DFT results

DFT-HSE06 predicts that the (101) surface of Zr2TiZn3 (space group P4/mmm) (6.1 Å film) has an electron work function of 3.7 eV.
BEEF-vdW predicts that V substituting for Sr in scheelite-type SrMoO4 (space group I41/a) (1 in 8) has a total magnetization of the cell of 3.001 μB and a largest local spin magnetic moment μ_spin of 2.570 μB.
PBEsol+D3(BJ) gives the (110) surface of NaAgC2 (space group P4/mmm) (7.9 Å film) (remark: doubtful: it includes the strain energy of another functional's geometry) a surface energy per unit area of 0.4 J m⁻².
DFT-r2SCAN gives the Cu3LaGe2 (10-10) surface (space group P63/mmc, No. 194) (slab thickness = 10.6 Å) a surface energy per unit area of 1.4 J m⁻².
DFT-HSE06 predicts that a neutral Au vacancy (VAu) (next to 4 Au, 3 Cu and 5 Pd) in CuAu4Pd3 (space group C2/m, No. 12) (32-atom simulation cell) (remark: doubtful: the average over energy may be far from the value at the Fermi level itself, and can even change the other way) has an electronic DOS in a window of about ±0.4 eV centered on the Fermi energy of 0.275 states/eV per atom.
DFT-HSE06 gives Ge substituting for Al (GeAl) in AlNb4C2 (space group Cmcm, No. 63) (1 of 4 replaced) an electronic DOS in a window of about ±0.4 eV centered on the Fermi energy of 0.325 states/eV per atom.
DFT-PBEsol predicts that the SnZn2Mg3 (110) surface (space group P4/mmm, No. 123) (slab thickness = 9.4 Å) has an electron work function of 3.8 eV.
SevenNet-0 (machine-learned potential) gives O substituting for F in RhF3 (space group Fd-3m) (1 in 24) a ΔE_sub of 0.9 eV.
DFT-r2SCAN gives a (001)-cut slab of Sn4Al (≈13 Å thick, Sn → Ge substitution at the outermost Sn sites) an electronic DOS in a window of about ±0.2 eV centered on the Fermi energy of 0.455 states/eV per atom.
HISS predicts that Mo substituting for W (MoW) in barium manganese tungstate (space group I4/mmm, No. 139) (1 of 4 replaced) (remark: not the ground state) has a total magnetization of the cell of 20 μB and a largest local spin magnetic moment μ_spin of 4.348 μB.
DFT (LDA) gives the Ni3CoFe (11-20) surface (space group R3m, No. 160) (slab thickness = 6.1 Å) an electron work function of 4.3 eV.
DFT-r2SCAN predicts that the ScCaSe2 (110) surface (space group P4/mmm, No. 123) (slab thickness = 11.2 Å) has an electron work function of 2.5 eV.
SOGGA gives the SnAg2BeTe4 (100) surface (space group I-42m, No. 121) (slab thickness = 6.1 Å) an electron affinity χ of 4.5 eV.
LMBJ gives I substituting for Te (ITe) in ZrOTe (space group P4/nmm, No. 129) (1 of 8 replaced) a largest local spin magnetic moment μ_spin of 0.125 μB.
WC predicts that the AlGaNP (11-20) surface (space group P3m1, No. 156) (slab thickness = 7.0 Å) has an ionization potential of 5.2 eV.
r2SCAN+D3(BJ) gives Rb substituting for Cs in Cs2Li2HfSe4 (space group C222) (1 in 8) a calculated widest band gap in the vicinity of the Fermi level of 3.058 eV and a calculated ε(lowest unoccupied) − ε(highest occupied) of 3.058 eV.
DFT-HSE06 gives a neutral Ge vacancy (VGe) (next to 6 Ge, 2 Nb, 3 Si and 3 Ti) in TiSiNbGe3 (space group C2, No. 5) (36-atom cell, μi = μi(pure element)) (remark: doubtful: it includes the strain energy of another functional's geometry) a formation enthalpy of 1.5 eV.
rev-vdW-DF2 gives a neutral Ta vacancy (VTa) in Al3PtTa2 (space group R-3m, No. 166) (24-atom simulation cell) an electronic DOS in a window of about ±0.4 eV centered on the Fermi energy of 0.500 states/eV per atom.
r2SCAN+SOC gives Bi substituting for Ge in Hf2Ge (space group I4/mcm) (1 in 8) an electronic DOS in a window of about ±0.4 eV centered on the Fermi energy of 0.365 states/eV per atom.
GLLB-SC predicts that ordered In0.5Ga0.5P0.5As0.5 (space group P2221, No. 17) has a calculated Eg of 1.0 eV.
r2SCANh predicts that FeLaBa2O6 (space group Fm-3m, No. 225) (remark: not the ground state) has a calculated widest band gap in the vicinity of the Fermi level of 2.129 eV, a calculated ε(lowest unoccupied) − ε(highest occupied) of 2.129 eV and a largest local spin magnetic moment μ_spin of 2.711 μB.
DFT-r2SCAN predicts that Mg4Au6InHg (space group P2/m) has a B0 of 95 GPa.
DFT-r2SCAN gives the ilmenite-type nickel(II) titanate (11-20) surface (slab thickness = 5.0 Å) (remark: not the ground state) an ionization potential of 6.3 eV.
TASK predicts that Pt substituting for Au (PtAu) (site 3 of 3) in Au2NiSc3 (space group P-3m1, No. 164) (doped with 25% platinum) has an electronic DOS in a window of about ±0.4 eV centered on the Fermi energy of 0.605 states/eV per atom.